Simulation summary

4H-SiC [P63mc], vacancy of Si next to interstitial O, 4H polytype, charge +1, spin 1/2, on the hexagonal site of Si, about Cs symmetry, nucleus: C with 4 Si at 1.88 to 1.89 Å, 2.88 Å from the atom with the most spin, mean of 2 alike by HSE06 (remark: a lower, rearranged state exists) => isotropic ¹³C hyperfine coupling a 19.4 MHz, axial ¹³C hyperfine coupling b (A∥ = a + 2b) 4.15 MHz, net spin on the atom (in its Voronoi cell) 0.039 electrons, net s spin on the atom (in its PAW sphere) 0.003 electrons, net p spin on the atom (in its PAW sphere) 0.021 electrons